Simulation summary

| formula | space group | theory | result |
|---|---|---|---|
| Na2GeSSe2 | #36 | HSE06 hybrid DFT | onset energy of strong light absorption (abs. coeff. 10/μm) 3.285 eV; optical reflectance for 589 nm light 14.22 %; real refractive index (589 nm) 2.211; absorption index k at 589 nm 0.000; real refractive index (193 nm) 2.476; absorption index k at 193 nm 1.314 |
| AuCuSO | #160 | MACE-MPA-0 (machine-learned potential) | atomic volume 17.9 Å³/atom |